First-principles data

formula; case; theory; remark; result
vacuum-separated Hf₀.₅Zr₀.₅O₂ (111) slab containing 5 cation planes and constructed from the non-centrosymmetric orthorhombic structure (space group Pca2_1); polar axis c, Hf and Zr in alternate planes, with 4 × (O replaced by 2 F) on each face per 45 Å² cell; r2SCAN+rVV10; not checked against measurements; "mean bond length of F bound to 1 cation (at the polarization's positive face) 1.89 Å; mean Bader charge of F bound to 1 cation (at the polarization's positive face) -0.65 e; average M–F_2c bond length on the positive polar face 2.16 Å; ⟨q_Bader⟩ of F_2c at the positive polar surface -0.74 e; average M–F_3c bond length on the positive polar face 2.22 Å; ⟨q_Bader⟩ of F_3c at the positive polar surface -0.77 e"
free-standing (011)-oriented film of polar orthorhombic HfO₂ (Pmn21, 5 cation layers thick); indexed on a 3.4 × 5.1 × 3.8 Å cell, with 1 × (F⁻ added on the positive face and O replaced by F on the negative face) per 43 Å² cell; r2SCAN+rVV10; "not checked against measurements; it may have no barrier to the lower form; only metastable"; "mean bond length of F bound to 1 cation (at the polarization's positive face) 1.90 Å; mean Bader charge of F bound to 1 cation (at the polarization's positive face) -0.68 e; average M–O_3c bond length on the positive polar face 2.15 Å; ⟨q_Bader⟩ of O_3c at the positive polar surface -1.32 e; average M–O_4c bond length on the positive polar face 2.18 Å; ⟨q_Bader⟩ of O_4c at the positive polar surface -1.33 e"
substrate-free TiO₂ film (tetragonal rutile, P42/mnm) with (101) orientation and 6 layers of cations; 2×1 cell, with 2 HF taken up on each face per 50 Å² cell; r2SCAN+rVV10; not checked against measurements; "average cation–F bond length for surface F coordinated to 1 cation 1.83 Å; mean net atomic charge from Bader analysis for surface fluorine bound to 1 cation -0.68 e; avg. bond length of surface O (CN = 2) 1.81 Å; mean net Bader charge of surface O coordinated to 2 metal atoms -1.05 e; avg. bond length of surface O (CN = 3) 1.99 Å; mean net Bader charge of surface O coordinated to 3 metal atoms -1.18 e"
freestanding (1̄11)-oriented monoclinic ZrO₂ (P21/c) thin film with a thickness of 5 cation layers; with 4 HF taken up on each face per 44 Å² cell; r2SCAN+rVV10; not checked against measurements; "average cation–F bond length for surface F coordinated to 1 cation 2.02 Å; mean net atomic charge from Bader analysis for surface fluorine bound to 1 cation -0.75 e; avg. bond length of surface F (CN = 2) 2.21 Å; mean net Bader charge of surface F coordinated to 2 metal atoms -0.77 e; avg. bond length of surface F (CN = 3) 2.27 Å; mean net Bader charge of surface F coordinated to 3 metal atoms -0.79 e"
a free-standing (-201) film of 6 cation layers cut from β (C2/m) Ga2O3; indexed on a 12.2 × 3.0 × 5.8 Å cell, 2×1 cell, with 1 × (O replaced by 2 F) on each face per 45 Å² cell; r2SCAN+rVV10; not checked against measurements; "average cation–F bond length for surface F coordinated to 1 cation 1.74 Å; mean net atomic charge from Bader analysis for surface fluorine bound to 1 cation -0.71 e; avg. bond length of surface F (CN = 3) 2.08 Å; mean net Bader charge of surface F coordinated to 3 metal atoms -0.77 e; avg. bond length of surface O (CN = 3) 1.88 Å; mean net Bader charge of surface O coordinated to 3 metal atoms -1.27 e"